Calculated properties

r2SCAN+rVV10 run on rutile-type iridium(IV) oxide, Ir-site Nb, 1 in 8 finished: density of states within about 0.4 eV of the Fermi level = 0.395 states/eV per atom
r2SCAN+rVV10 run on monoclinic Fe3CoPd2Ni6 intermetallic (space group Pm), neutral Ni on the Pd site (next to 2 Co, 4 Fe, 4 Ni and 2 Pd), 24-atom cell finished: density of states within about 0.4 eV of the Fermi level = 0.563 states/eV per atom, spin polarisation near the Fermi level = -49.74 %, net spin moment of the cell = 33.05 μB, largest spin moment on one atom = 3.300 μB
PBEsol run on Co7Ge2Si2 (space group P3m1), neutral Si vacancy (8-fold site), 33-atom cell finished: density of states within about 0.4 eV of the Fermi level = 1.104 states/eV per atom, spin polarisation near the Fermi level = -32.51 %, net spin moment of the cell = 12.8 μB, largest spin moment on one atom = 1.977 μB
PBEsol run on rhombohedral vanadium indium aluminum oxide VIn2AlO6 (space group R3), vanadium-site Mn, 1 in 4 finished: density of states within about 0.4 eV of the Fermi level = 0.323 states/eV per atom, spin polarisation near the Fermi level = 98.02 %, net spin moment of the cell = 9.985 μB, largest spin moment on one atom = 3.935 μB